{"compound": "Hf₃ZrN₂", "space_group": "C2/m, monoclinic", "method": "r2SCAN", "plasma frequency ω_p [eV]": 3.36, "root-mean-square Fermi velocity [×10⁵ m/s]": 3.05, "ρ_0λ product [×10⁻¹⁶ Ω m²]": 14.7, "minimum unscreened plasma frequency [eV]": 2.84, "maximum plasma frequency [eV]": 3.62, "ρλ product along the best axis [×10⁻¹⁶ Ω m²]": 13.0}